trigonal InAuNiSn (space group P3m1), (11-20) slab, 6.3 Å thick layer / vdW-DF2 (remark: doubtful: it includes the strain energy of another functional's geometry) / surface energy per unit area 0.62 J/m2
tetragonal Na3Ag3O2I2 (space group P-4m2), neutral silver vacancy (V(Ag)) (10-fold site), 30 atoms/cell / DFT (PBEsol) / average displacement of first-nearest-neighbor atoms away from the defect site 0.122 angstrom / largest atomic shift in the host crystal 0.135 angstrom
CuZn2AlSe4 (space group I-42m), Pb substituting for Al, 1 in 4 / DFT (PBEsol) (remark: doubtful: it includes the strain energy of another functional's geometry) / substitutional energy 2.16 eV
monoclinic InAl2B3N6 (space group Cm) / DFT (PBEsol) (remark: doubtful) / hole effective mass (harmonic mean over directions) 1.401 m_e
monoclinic SiGe2N4 (space group P21/m) / MS2 / calculated E_g 3.06 eV
C (space group Fd-3m), (111) surface, 16.4 Å film, hydrogen-capped / rev-vdW-DF2 / surface formation energy with respect to the bulk and H2 molecules -0.549 J/m2
trigonal MoSTe (space group P-3m1), atomically thin sheet, 1L nanosheet / vdW-DF-cx (remark: doubtful) / E_vac − E_VBM 4.43 eV
3R-MoSeS (space group R3m) / PBE+D3(BJ) / D_calc 6.258 g cm⁻³ / average distance from each atom to its closest neighbor 2.444 angstrom / lattice constant a 3.216 angstrom / c lattice constant 18.39 angstrom / mean nearest-neighbour (NN) distance of sulfur for a coordination number of 3 2.403 angstrom / mean nearest-neighbour (NN) distance of selenium for a coordination number of 3 2.526 angstrom